Formula; Space group; Theory; Shear modulus (Hill average) [GPa]; Young's modulus (Hill average) [GPa]; Elastic constant C11 [GPa]; Elastic constant C12 [GPa]; Elastic constant C13 [GPa]
ordered CdS0.25Te0.75; P3m1; r²SCAN; 13.97; 37.86; 62.62; 35.75; 30.45